crystal & symmetry & case & functional & remark & result \\
\hline
gamma-nickel & - & substitutional Hf, 1 out of 27 & OFR2 & doubtful & net spin magnetisation per cell 13.94 Bohr magnetons \\
stannite-type copper zinc silicon selenide & - & In-on-Zn substitution, 1 out of 4 & rMS-RPBEl & doubtful & net spin magnetisation per cell 0.185 Bohr magnetons; maximum spin magnetic moment on a single atom 0.049 Bohr magnetons \\
wurtzite InAs & P63mc & Bi substituting for In, 1 in 18 & HSE & doubtful & net spin magnetisation per cell 0.000 Bohr magnetons \\
orthorhombic BrLuS & Pmmn & As-on-S substitution, 1 out of 8 & r2SCAN+D3(BJ) & - & net spin magnetisation per cell 1 Bohr magnetons; maximum spin magnetic moment on a single atom 0.490 Bohr magnetons \\